PET-OMAD-S (machine-learned potential) gives the (100) surface of YPt2GaSi (P4/nmm) (4.1 Å film) a specific surface energy of 1.33 J/m².